| Formula | Space group | Case | Functional | Result |
|---|---|---|---|---|
| Hf3SnO8 | P2 | temperature: 300, grain: 20 | Boltzmann equation in PBEsol | PBEsol-BTE ⟨κ_lat⟩ at 300 K 9.19 W/(m K); lattice thermal conductivity along the least conductive direction at 300 K (BTE, PBEsol) 6.69 W/(m K); lattice thermal conductivity anisotropy κ_max/κ_min at 300 K (PBEsol, BTE) 1.62; mean relative phonon linewidth at 300 K (BTE, PBEsol) 1.45 %; ratio of off-diagonal to total phonon thermal conductivity at 300 K in a PBEsol BTE calculation 3.52 %; mean phonon thermal conductivity κph at 300 K and 20 nm grain size from the Boltzmann transport equation with PBEsol force constants 3.75 W/(m K) |
| SrGa4O7 | C2/c | temperature: 300 | Boltzmann equation in PBEsol | PBEsol-BTE ⟨κ_lat⟩ at 300 K 3.82 W/(m K); lattice thermal conductivity along the least conductive direction at 300 K (BTE, PBEsol) 3.05 W/(m K); lattice thermal conductivity anisotropy κ_max/κ_min at 300 K (PBEsol, BTE) 1.63; mean relative phonon linewidth at 300 K (BTE, PBEsol) 2.04 %; ratio of off-diagonal to total phonon thermal conductivity at 300 K in a PBEsol BTE calculation 11.89 % |